Calculated properties

According to r2SCAN, PZT 50/50 (Pb2ZrTiO6) in I4mm, #107 has an average QTAIM charge of Pb of 1.41 e, an average QTAIM charge of Zr of 2.62 e, an average QTAIM charge of Ti of 2.34 e and an average QTAIM charge of O of -1.29 e.
At the r2SCAN level, ScHf2Cu4Si4 in Immm, #71 shows an average QTAIM charge of Sc of 1.53 e, an average QTAIM charge of Hf of 1.60 e, an average QTAIM charge of Cu of -0.41 e and an average QTAIM charge of Si of -0.77 e.
According to r2SCAN, LaY3Al2 in Pmc2_1, #26 has an average QTAIM charge of La of 0.69 e, an average QTAIM charge of Y of 1.20 e and an average QTAIM charge of Al of -2.15 e.
According to r2SCAN+rVV10, Sr5CaTe6 in C2/m, #12 has an average QTAIM charge of Sr of 1.48 e, an average QTAIM charge of Ca of 1.50 e and an average QTAIM charge of Te of -1.48 e.
According to r2SCAN+rVV10, NaAuBr4·2H2O in Pnma has an average QTAIM charge of Na of 0.90 e, an average QTAIM charge of Au of 0.54 e, an average QTAIM charge of O of -1.23 e, an average QTAIM charge of H of 0.59 e and an average QTAIM charge of Br of -0.34 e.
At the r2SCAN level, Ta2PdS5 in C2/m, #12 shows an average QTAIM charge of Pd of 0.30 e, an average QTAIM charge of Ta of 1.91 e and an average QTAIM charge of S of -0.82 e.
According to r2SCAN, Sr2AlSbS5 in Cmc2_1, #36 has an average QTAIM charge of Sr of 1.56 e, an average QTAIM charge of Al of 2.33 e, an average QTAIM charge of Sb of 1.28 e and an average QTAIM charge of S of -1.34 e.
At the r2SCAN level, Mg6In2Ga in C2/m, #12 shows an average QTAIM charge of Mg of 1.25 e, an average QTAIM charge of In of -2.62 e and an average QTAIM charge of Ga of -2.19 e.
At the r2SCAN level, Mg3Ru2CuSn3 in P-62m shows an average QTAIM charge of Mg of 1.57 e, an average QTAIM charge of Ru of -1.21 e, an average QTAIM charge of Cu of -1.55 e and an average QTAIM charge of Sn of -0.25 e.
At the r2SCAN level, Mg3Au5 in P4/mmm, #123 shows an average QTAIM charge of Mg of 1.63 e and an average QTAIM charge of Au of -0.98 e.
According to r2SCAN+rVV10, Ba6N3H2I in P-3m1 has an average QTAIM charge of Ba of 1.31 e, an average QTAIM charge of N of -1.84 e, an average QTAIM charge of H of -0.77 e and an average QTAIM charge of I of -0.78 e.
At the r2SCAN+rVV10 level, CsKZrCl6 in P-31c, #163 shows an average QTAIM charge of Cs of 0.90 e, an average QTAIM charge of K of 0.87 e, an average QTAIM charge of Zr of 2.47 e and an average QTAIM charge of Cl of -0.71 e.
According to r2SCAN, Y2MnCo3 in P6_3/mmc, #194 has an average QTAIM charge of Y of 1.42 e, an average QTAIM charge of Mn of -0.28 e and an average QTAIM charge of Co of -0.86 e.
At the r2SCAN+rVV10 level, Tl2PbCu2Br6 in C2/m, #12 shows an average QTAIM charge of Tl of 0.72 e, an average QTAIM charge of Pb of 1.18 e, an average QTAIM charge of Cu of 0.50 e and an average QTAIM charge of Br of -0.60 e.
At the r2SCAN+rVV10 level, Rb2PbI2Br2 in I4/mmm, #139 shows an average QTAIM charge of Rb of 0.87 e, an average QTAIM charge of Pb of 1.11 e, an average QTAIM charge of I of -0.72 e and an average QTAIM charge of Br of -0.70 e.
According to r2SCAN, K2HgZn3F12 in C2/m, #12 has an average QTAIM charge of K of 0.93 e, an average QTAIM charge of Hg of 1.56 e, an average QTAIM charge of Zn of 1.63 e and an average QTAIM charge of F of -0.69 e.
At the r2SCAN+U+rVV10 level, RbMnVCl6 in C2, #5 shows an average QTAIM charge of Rb of 0.89 e, an average QTAIM charge of Mn of 1.46 e, an average QTAIM charge of V of 1.80 e and an average QTAIM charge of Cl of -0.69 e.
According to r2SCAN, Sr2Pd6As3 in P-62m, #189 has an average QTAIM charge of Sr of 1.42 e, an average QTAIM charge of Pd of -0.29 e and an average QTAIM charge of As of -0.36 e.
According to r2SCAN+rVV10, Mg4TeSe2S in P-4m2, #115 has an average QTAIM charge of Mg of 1.65 e, an average QTAIM charge of Te of -1.60 e, an average QTAIM charge of Se of -1.65 e and an average QTAIM charge of S of -1.69 e.
According to r2SCAN, Ni9SbAs2 in P4/mmm, #123 has an average QTAIM charge of Ni of 0.01 e, an average QTAIM charge of Sb of 0.31 e and an average QTAIM charge of As of -0.21 e.
According to r2SCAN, Cr6CN3 in P1, #1 has an average QTAIM charge of Cr of 1.08 e, an average QTAIM charge of C of -1.62 e and an average QTAIM charge of N of -1.63 e.
According to r2SCAN, Ca2Rh2Zn3Ga in Cm, #8 has an average QTAIM charge of Ca of 1.38 e, an average QTAIM charge of Rh of -1.11 e, an average QTAIM charge of Zn of -0.15 e and an average QTAIM charge of Ga of -0.08 e.
According to r2SCAN, Cu3AuIn in Imma, #74 has an average QTAIM charge of Cu of 0.04 e, an average QTAIM charge of Au of -0.69 e and an average QTAIM charge of In of 0.58 e.
At the r2SCAN level, MgFe4P12 in Im-3, #204 shows an average QTAIM charge of Mg of 1.70 e, an average QTAIM charge of Fe of 0.32 e and an average QTAIM charge of P of -0.25 e.